crystal, space group, case, method, calculated smallest direct gap [eV]
CrS2, R3m, "sheet, 3 layers", LDA, 0.926
Mg₂HgZnS₄ (100), I4̄2m, t_film = 8.5 Å, HISS+SOC, 3.028
ZrS₂Br₂, P1̄, "two-dimensional (2D) nanosheet, N = 2 layers", rev-vdW-DF2, 1.478
Pd₂TeSe₆ (112̄0), P3̄1m, t_film = 6.7 Å, HSE12s, 1.252